Computed values

At the DD-PBE0 on HSE06 geometries level, a nearest-neighbor O_N–Zr_Al pair in 2H-AlN (q = -1, S = 1/2, approximate Cs symmetry) shows a summed spin population Σρ(Al) of 0.26 electrons, a summed spin population Σρ(N) of 0.23 electrons, a summed spin population Σρ(O) of 0.01 electrons and a summed spin population Σρ(Zr) of 0.50 electrons.
According to r²SCAN on HSE06 geometries, Hf on Al's site next to a vacancy of O in α-Al2O3 (R-3c) (charge 0, spin 1/2, about C1 symmetry) has a summed spin population Σρ(Al) of 0.24 electrons, a summed spin population Σρ(Hf) of 0.52 electrons and a summed spin population Σρ(O) of 0.24 electrons.